DFT results

3C-SiC [F-43m, cubic], (111)-plane biaxial strain: +3% by HSE => calculated bandgap 2.06 eV; vs lab value: unstrained SiC (3C, F-43m): band gap 2.2 eV (298 K)
IrCuAl4 [R-3m] by HSE => calculated bandgap 0.00 eV
MgPb3SnS5 [R3m, rhombohedral], uniaxially strained by -1.2% along [0001] by DFT-LDA => calculated bandgap 0.00 eV
Ti2Al3 [C2/m] by HSE => calculated bandgap 0.00 eV
In2Si2O7 [Fd-3m, cubic] by r2SCAN0+SOC => calculated bandgap 5.10 eV
CdCN2 [I-42d, tetragonal], in the ZnCN2 lattice by optB88-vdW (remark: doubtful: a control may not isolate what it is meant to, or may not be quite as described) => calculated bandgap 2.33 eV
PdCuSb2 [P-3m1, trigonal] by vdW-DF2 => calculated bandgap 0.00 eV
In2SnS [I-42d, tetragonal], +1.5% biaxial (001) strain at constant perpendicular cell length by mBJ (remark: doubtful: so small a gap may close between the k-points) => calculated bandgap 0.03 eV
CdGa2O4 [Fd-3m], on the lattice of CdIn2O4 by DSH => calculated bandgap 2.92 eV
HfPtSi [F-43m, cubic], under an applied pressure of 7.5 GPa by HSE => calculated bandgap 1.93 eV
Zn3TeS2 [I212121, orthorhombic], (001)-plane biaxial strain: +2% by DFT-LDA => calculated bandgap 0.65 eV
LaYCu2Ge2 [P-3m1, trigonal] by vdW-DF2 => calculated bandgap 0.00 eV